Computed values

HSE06 + Boltzmann transport with a constant mean free path gives cubic LiAg2Al (Fm-3m) (r2SCAN-relaxed structure) (remark: the same calculation in r2SCAN missed its lab check) an ordinary weak-field Hall coefficient at 295 K (negative if electron-like) of 0.606 ×10⁻¹⁰ m³/C. HISS predicts that one N atom replacing one O atom in amorphous In-Ga oxide (In:Ga atomic ratio 1:2) (O site with O–Ga bonds of 1.88, 1.91 and 1.95 Å before defect formation, ε_F at the CBM, μ = ½E(N2) and ½E(O2)) (remark: a learned potential made the glass; not checked against measurements, and a related check on crystals missed; one site in one model) has a formation energy (charge +1) of 6.27 eV and a formation energy (charge -1) of 3.08 eV.